Calculated properties

BEEF-vdW run on In₄NAs₃ (No. 25) finished: calculated E_gap = 0.00 eV